PBEsol ΔSCF on r2SCAN+rVV10 geometries gives a C atom (bonded to 3 H and Si; one of 6 alike) of intact adsorbed SiMe3(NHSiMe3) on bare Si(100), with buckled dimers (p(2×2)) (coverage 0.85 per nm²) (remark: its lab check passed, but had no case like this; at best metastable, as a reacted form is lower) a core-level C 1s binding energy (from the vacuum level of the adsorbate-free surface, calibrated to one measured line) of 289.32 eV.